hexagonal close-packed ruthenium metal; PBE+rVV10L (remark: without LO-TO splitting); highest zone-center phonon 258 cm⁻¹
tetragonal RuCoSi4 (space group P4/mmm); SevenNet-0 (machine-learned potential) (remark: without LO-TO splitting); highest zone-center phonon 344 cm⁻¹
orthorhombic Cu3AsP2Cl2 (space group Fmm2); PET-OMAD-S (machine-learned potential) (remark: without LO-TO splitting); highest zone-center phonon 358 cm⁻¹
tetragonal Ru2CoPd (space group P4/mmm); PET-OMat-S (machine-learned potential) (remark: without LO-TO splitting); highest zone-center phonon 207 cm⁻¹